Simulation summary

| Compound | Space group | Case | Method | Result |
|---|---|---|---|---|
| ordered In0.2Al0.8P0.4As0.6 | Cm, #8 | - | DFT (PBEsol) | heat of formation -0.43 eV/atom |
| Fe6CoPt2Ni | P4mm, #99 | Cu_Fe (next to 4 Fe and 8 Pt), doped with 16.7% copper | PBEsol+DMFT | long-time d-shell moment in the paramagnet (maximum over sites) 2.600 μ_B; max. d-shell μ_inst 2.814 μ_B |
| Sc4ZnN3 | P63/mmc, #194 | - | MACE-MPA-0 (machine-learned potential) | bulk modulus B 111 GPa |
| Mg2Y3In | P-3m1 | (10-10) surface, 9.1 Å film | SOGGA | E_surf 1.28 J/m² |